crystal	space group	case	functional	remark	result
HgS4Se2Zn5	P1	neutral S antisite on the Se site (SSe) (next to 4 Zn), pure-element reservoirs, 24-atom supercell	HSE06 hybrid DFT	doubtful: it includes the strain energy of another functional's geometry	formation energy -0.12 eV
As4BeCdGe2	I-4	-	PET-MAD-S 1.6 (machine-learned potential)	-	bulk modulus 65 GPa